DFT results

crystal & symmetry & system & theory & result \\
\hline
Rb3ErP2O8 & P-3m1, trigonal & - & DFT-r2SCAN & E_f -2.87 eV atom⁻¹ \\
Al8C3N4 & R-3m & - & DFT-PBEsol & average DOS within approximately ±0.4 eV of the Fermi level 0.095 states/eV per atom \\
Rb4In2S5 & P-1 & N substituting for S (site 3 of 5), 10% N & DFT-HSE06 & lattice constant a 7.617 Å; b-axis length 9.460 Å; c 10.82 Å; ⟨d⟩ from the doped site to its 2 NNs 2.175 Å; volumetric strain based on volume per atom -2.199 % \\
NbRhSi & Pnma, orthorhombic & neutral Nb-on-Rh antisite, 24-atom simulation cell, with respect to the elemental phases & PET-OMAD-S (machine-learned potential) & formation enthalpy 1.80 eV \\